First-principles data

## Sr2MgNi4Sn3 (P-4m2), 119Sn Mössbauer spectrum
r²SCAN results
mean isomer shift against CaSnO3 or SnO2: 1.75 mm/s

## Sn3AlZr12 (P4/mmm, tetragonal), 119Sn Mössbauer spectrum
r²SCAN results
mean isomer shift against CaSnO3 or SnO2: 1.47 mm/s

## Sn4In3Ba2 (Cmce, orthorhombic), 119Sn Mössbauer spectrum
r²SCAN results
mean isomer shift against CaSnO3 or SnO2: 2.38 mm/s

## Sn2Al2KRb (P4mm, tetragonal), 119Sn Mössbauer spectrum
r²SCAN results
mean isomer shift against CaSnO3 or SnO2: 2.05 mm/s

## Sr2Au4ZnSn3 (P-4m2), 119Sn Mössbauer spectrum
r²SCAN results
mean isomer shift against CaSnO3 or SnO2: 1.86 mm/s

## AuSn4Sb (Cmcm), 119Sn Mössbauer spectrum
r²SCAN results
mean isomer shift against CaSnO3 or SnO2: 2.46 mm/s

## ScNbNi2Sn2 (R3m), 119Sn Mössbauer spectrum
r²SCAN results
mean isomer shift against CaSnO3 or SnO2: 1.53 mm/s

## Sn2Ga3Ni5 (Cmcm, orthorhombic), 119Sn Mössbauer spectrum
r²SCAN results
mean isomer shift against CaSnO3 or SnO2: 1.57 mm/s

## Sn3Ag2La2 (Cmcm, orthorhombic), 119Sn Mössbauer spectrum
r²SCAN results
mean isomer shift against CaSnO3 or SnO2: 1.86 mm/s

## Sn6Ni4Y (I-42m, tetragonal), 119Sn Mössbauer spectrum
r²SCAN results
mean isomer shift against CaSnO3 or SnO2: 1.98 mm/s

## Sn5PdCa3 (P-62m, hexagonal), 119Sn Mössbauer spectrum
r²SCAN results
mean isomer shift against CaSnO3 or SnO2: 2.21 mm/s

## Sn6Au2Ag (C2/m, monoclinic), 119Sn Mössbauer spectrum
r²SCAN results
mean isomer shift against CaSnO3 or SnO2: 2.35 mm/s

## Sn3Rh2Ba (Cmcm, orthorhombic), 119Sn Mössbauer spectrum
r²SCAN results
mean isomer shift against CaSnO3 or SnO2: 1.71 mm/s

## Sn6Co4Hf (I-42m, tetragonal), 119Sn Mössbauer spectrum
r²SCAN results
mean isomer shift against CaSnO3 or SnO2: 1.82 mm/s

## Sn6Ru3Ba (Cmcm, orthorhombic), 119Sn Mössbauer spectrum
r²SCAN results
mean isomer shift against CaSnO3 or SnO2: 2.01 mm/s

## Sn3CoFe2 (Cmmm, orthorhombic), 119Sn Mössbauer spectrum
r²SCAN results
mean isomer shift against CaSnO3 or SnO2: 1.90 mm/s

## Sn4InMg8 (Pm-3m, cubic), 119Sn Mössbauer spectrum
r²SCAN results
mean isomer shift against CaSnO3 or SnO2: 1.90 mm/s

## Sn3LuEu4S12 (Pmc21, orthorhombic), 119Sn Mössbauer spectrum
r²SCAN results
mean isomer shift against CaSnO3 or SnO2: 1.23 mm/s

## Sn3IrLa2 (Cm, monoclinic), 119Sn Mössbauer spectrum
r²SCAN results
mean isomer shift against CaSnO3 or SnO2: 2.01 mm/s

## Sn6Mn6Zr (P6/mmm, hexagonal), 119Sn Mössbauer spectrum
r²SCAN results
mean isomer shift against CaSnO3 or SnO2: 1.84 mm/s

## Sn5Au2Eu2 (P21/m, monoclinic), 119Sn Mössbauer spectrum
r²SCAN results
mean isomer shift against CaSnO3 or SnO2: 2.31 mm/s

## Sn3Au7Ca3 (P63/m, hexagonal), 119Sn Mössbauer spectrum
r²SCAN results
mean isomer shift against CaSnO3 or SnO2: 1.96 mm/s

## ScNiSn3 (Cmmm), 119Sn Mössbauer spectrum
r²SCAN results
mean isomer shift against CaSnO3 or SnO2: 1.84 mm/s

## SrPt2Sn2 (P4/nmm), 119Sn Mössbauer spectrum
r²SCAN results
mean isomer shift against CaSnO3 or SnO2: 1.69 mm/s